Computed values

## B4N3P [R-3m], +3% shear strain between [1-100] and [11-20]
DFT (LDA) results
conduction-band effective mass: 0.67 m₀

## NiRuSi [F-43m]
SevenNet-l3i5 (machine-learned potential) results
remark: doubtful: the cell is unstable against strain in DFT
compression modulus: 323 GPa

## MgZnO2 [P3m1]
DFT-PBEsol results
volume: 11.9 Å³ per atom

## AuMgTa2 [Pmmm]
DFT-PBE results
volume: 18.0 Å³ per atom